Compound & Symmetry & System & Method & Remark & Surface energy [J/m²] & experiment \\
\hline
CoPtAuCu & Pmm2 & (110) surface, 6.7 Å film & SevenNet-0 (machine-learned potential) & - & 1.39 & - \\
Mo3TlSe3 & P63/m & (0001) surface, 6.7 Å film & GGA-PBEsol & - & 1.02 & - \\
(001)-oriented orthorhombic FeCo$_{2}$ surface & Cmcm & 6.1 Å thick film & EAM (force field) & - & 1.79 & - \\
stishovite (silicon dioxide) & P4$_{2}$/mnm & (001) face, 8.0 Å thick film & GGA-PBE & doubtful: it includes the strain energy of another functional's geometry & 2.41 & SiO2 (amorphous): mean surface energy 0.27 J/m² (surface enthalpy) \\
InGaN2 & I-42d & (110) surface, 5.1 Å film & GGA-PBE & - & 1.47 & - \\
(100)-oriented tetragonal BaCdPF surface & P4/nmm & 6.6 Å thick film & MACE-MPA-0 (machine-learned potential) & - & 0.64 & - \\
galena (lead sulphide) & Fm$\bar{3}$m & (110) face, 4.3 Å thick film & PW91 & doubtful: it includes the strain energy of another functional's geometry & 0.19 & - \\
(010)-oriented orthorhombic TiMoP$_{2}$ surface & Imm2 & 6.6 Å thick film & GGA-PBE & - & 2.20 & - \\
(100)-oriented monoclinic Ti$_{2}$GaSeS$_{2}$ surface & C2 & 7.1 Å thick film & GGA-PBEsol & - & 0.62 & - \\
(001)-oriented monoclinic Al$_{4}$GeO$_{8}$ surface & C2/m & 7.6 Å thick film & rigid-ion Morse (force field) & - & 2.21 & - \\
δ′-NbN & P63/mmc & (10-10) surface, 10.3 Å film & BLYP & doubtful: it includes the strain energy of another functional's geometry & 1.80 & - \\
(110)-oriented tetragonal ordered Sc$_{0.5}$Al$_{0.5}$N surface & P4/mmm & 12.8 Å thick film & PET-OMAD-S+D3(BJ) (machine-learned potential) & - & 1.78 & - \\
(100)-oriented epsilon-dititanium nitride surface & - & 7.4 Å thick film & WC & doubtful: it includes the strain energy of another functional's geometry & 3.21 & - \\
(111)-oriented fluorite-type PtSn$_{2}$ surface & Fm$\bar{3}$m & 15.1 Å thick film & LDA & - & 0.71 & - \\
(10$\bar{1}$0)-oriented trigonal Ta$_{2}$NbC$_{3}$ surface & P$\bar{3}$m1 & 5.4 Å thick film & GGA-PBE & doubtful: it includes the strain energy of another functional's geometry & 3.43 & - \\
B20 RhGe & P213 & (001) surface, 7.3 Å film & GGA-PBE & doubtful: it includes the strain energy of another functional's geometry & 1.05 & - \\
(100)-oriented tetragonal aluminium tantalate surface & I$\bar{4}$m2 & 7.6 Å thick film & MACE-MPA-0 (machine-learned potential) & - & 0.80 & - \\
(100)-oriented tetragonal LaSi$_{2}$TaO$_{8}$ surface & I$\bar{4}$m2 & 10.3 Å thick film & MACE-MPA-0 (machine-learned potential) & - & 0.44 & - \\
(100)-oriented orthorhombic HfTiN surface & Pmn2$_{1}$ & 7.8 Å thick film & GGA-PBEsol & - & 2.72 & - \\
wurtzite CdS & P63mc & (11-20) surface, 8.3 Å film & MACE-MPA-0 (machine-learned potential) & - & 0.28 & - \\
(010)-oriented monoclinic CsInSe$_{3}$ surface & P2$_{1}$/c & 11.8 Å thick film & LDA & doubtful: it includes the strain energy of another functional's geometry & 0.18 & - \\
(0001)-oriented C40 niobium disilicide surface & - & 6.6 Å thick film & GGA-PBE & doubtful: it includes the strain energy of another functional's geometry & 2.21 & - \\
(010)-oriented monoclinic TlAlPAs surface & Pm & 18.7 Å thick film & GGA-PBE & - & 0.40 & - \\
(001)-oriented CrB-type calcium monosilicide surface & - & 11.7 Å thick film & WC & doubtful: it includes the strain energy of another functional's geometry & 0.89 & - \\